| crystal | case | functional | ¹⁴N Fermi contact hyperfine constant [MHz] | nitrogen-14 anisotropic hyperfine parameter (A∥ − a)/2 [MHz] | ¹⁴N nuclear quadrupole coupling constant [MHz] | N↑ − N↓ in the atom's Voronoi cell [electrons] |
|---|---|---|---|---|---|---|
| w-aluminum nitride | Cr substitutional on Al (CrAl), charge -2, spin 5/2, about C3v symmetry, nucleus: N with 3 Al at 1.82 Å and 1 Cr at 2.13 Å, 2.13 Å from the atom with the most spin | DD-PBE0 on HSE06 geometries | -1.43 | -0.26 | 0.07 | 0.066 |